## O_i near the a-SiO2/1L-MoS2 interface, 0.2 Å into the monolayer MoS2 from interface 1, bonded to 1 S at charge 0, bonded to 1 S at charge -2
TASK results
remark: one site in one model; shallow levels aren't counted
most stable charge state from VBM to CBM of ML MoS2: 0.00 e